DFT results

| compound | symmetry | case | functional | remark | maximum zone-center phonon frequency (no LO-TO splitting) [cm-1] |
|---|---|---|---|---|---|
| CdGaAsSe | R3m | - | vdW-DF2 | without LO-TO splitting | 206 |
| ordered Ta0.5Nb0.5W3 | P4/mmm | - | DFT (PBEsol) | without LO-TO splitting | 256 |
| Cd4ZnSTe4 | R3m | - | Stillinger-Weber (force field) | without LO-TO splitting | 336 |
| In2SnP | P63/mmc | - | DFT (PBEsol) | without LO-TO splitting | 194 |
| H3PSe4 | Cm | - | MACE-MPA-0+D3(BJ) (machine-learned potential) | without LO-TO splitting | 2103 |
| KHgTe | C2/m | - | MACE-MPA-0 (machine-learned potential) | without LO-TO splitting | 126 |
| Cu4AlGaO7 | P63/mmc | - | SevenNet-0 (machine-learned potential) | without LO-TO splitting | 671 |
| Fe2Au5Si | Pbam | - | MACE-MPA-0 (machine-learned potential) | not the ground state; doubtful: it relaxed to a cell whose proportions differ from the given one's by over 8%; without LO-TO splitting | 256 |
| beta-brass (CuZn) | Pm-3m | +1.5% biaxial strain in the (111) plane | r2SCAN meta-GGA | without LO-TO splitting | 212 |
| Ga3NBi2 | P4/mmm | - | HSE06 hybrid DFT | without LO-TO splitting | 255 |
| BaAuRhP2 | I-4m2 | - | PET-OMat-S (machine-learned potential) | without LO-TO splitting | 272 |
| Mg3Pd4Cd2 | P-3m1 | - | DFT (PBEsol) | without LO-TO splitting | 284 |